| compound | system | functional | remark | result |
|---|---|---|---|---|
| clean Rh(111) | C atom (in C5H5Ru; bonded to H, 2 C and Ru; one of 5 alike) of reacted RuCp2 (split into C5H5Ru (on Rh) and C5H5 (on Rh)), adsorption density 1.01 nm⁻² | r2SCAN+rVV10 | other products may be lower | bond length d(C-H) 1.08 Å; carbon–carbon bond length 1.43 Å; bond length d(C-Ru) 2.24 Å; z − z(top heavy atom of the adsorbate-free surface) 3.8 Å |
| low-cristobalite SiO2 (101) facet terminated by single silanols at 4.9/nm² | C atom (in C8H17N2Ni; bonded to 3 H and C; 1.1 Å above the adsorbate-free surface's top heavy atom) of the adsorbed product of the step O-H* + Ni(iPr-amd)2 → O-Ni(iPr-amd)* + HiPr-amd (iPr-amd = N,N'-diisopropylacetamidinato), adsorption density 0.61 nm⁻² | r2SCAN+rVV10 | the product may have lower forms | bond length d(C-H) 1.09 Å; carbon–carbon bond length 1.52 Å |
| bare Pd(111) | C atom (bonded to H and 2 O) of intact adsorbed HCOOH, coverage 0.95 per nm² | r2SCAN+rVV10 | - | bond length d(C-H) 1.10 Å; minimum bond distance r_min(C–O) 1.22 Å; length of the longest carbon–oxygen bond 1.30 Å; z − z(top heavy atom of the adsorbate-free surface) 3.1 Å |